Mg4Te3S in Pmm2 by r2SCAN+rVV10 → mass density 3.51 g cm⁻³, formation energy with respect to competing phases 44 meV per atom, cohesive energy per atom 3.38 eV per atom
BeCO3 in P21 by r2SCAN+rVV10 → mass density 2.35 g cm⁻³, cohesive energy per atom 6.01 eV per atom
TiIrGa in P-62m by DFT-r2SCAN → mass density 11.44 g cm⁻³, formation energy with respect to competing phases -87 meV per atom, cohesive energy per atom 5.75 eV per atom, density of states at the Fermi energy 0.14 per eV per atom
Ac2Hf3O9 in Pmma, orthorhombic by DFT-r2SCAN → mass density 9.06 g cm⁻³, cohesive energy per atom 7.49 eV per atom
CsRbPdC2 in Pmn21, orthorhombic by r2SCAN+rVV10 → mass density 4.24 g cm⁻³, formation energy with respect to competing phases 23 meV per atom, cohesive energy per atom 4.32 eV per atom
LaNiSb in P63/mmc, hexagonal by r2SCAN+rVV10 → mass density 7.52 g cm⁻³, formation energy with respect to competing phases 45 meV per atom, cohesive energy per atom 4.95 eV per atom, density of states at the Fermi energy 0.33 per eV per atom
RuAsP in P2/m by r2SCAN+rVV10 → mass density 7.34 g cm⁻³, formation energy with respect to competing phases 40 meV per atom, cohesive energy per atom 4.98 eV per atom; vs expt.: RuAsP (loellingite, Pnnm): density 7.41 g/cm³ (298 K)
In2(CH3)4(B12H12) in P-1, triclinic by r2SCAN+rVV10 → mass density 1.95 g cm⁻³, formation energy with respect to competing phases 48 meV per atom, cohesive energy per atom 4.15 eV per atom
La6YTh in P4/mmm, tetragonal by DFT-r2SCAN → mass density 6.67 g cm⁻³, cohesive energy per atom 4.18 eV per atom
rock-salt potassium fluoride by DFT-r2SCAN → mass density 2.57 g cm⁻³, formation energy with respect to competing phases -549 meV per atom, cohesive energy per atom 3.79 eV per atom; vs expt.: density 2.48 g/cm³ (carobbiite), cohesive energy 174 kcal/mol (total bonding energy per mole of formula units)
BaPd2Cd in R-3m, no spin by DFT-r2SCAN → mass density 8.62 g cm⁻³, cohesive energy per atom 3.39 eV per atom, density of states at the Fermi energy 0.39 per eV per atom
Na3DyCl6 in P21/c, monoclinic by r2SCAN+rVV10 → mass density 3.04 g cm⁻³, formation energy with respect to competing phases 7 meV per atom
Ca2H2(CN2) in P-3m1, trigonal by r2SCAN+rVV10 → mass density 2.11 g cm⁻³
dicalcium nitride in P-3m1, trigonal by DFT-r2SCAN → mass density 2.17 g cm⁻³, formation energy with respect to competing phases -77 meV per atom, cohesive energy per atom 3.88 eV per atom, density of states at the Fermi energy 0.25 per eV per atom
AsP in C2/m, monoclinic by r2SCAN+rVV10 → mass density 4.08 g cm⁻³, formation energy with respect to competing phases 25 meV per atom, cohesive energy per atom 3.28 eV per atom
TaWB3 in Cmcm, orthorhombic by DFT-PBEsol → mass density 13.85 g cm⁻³, density of states at the Fermi energy 0.28 per eV per atom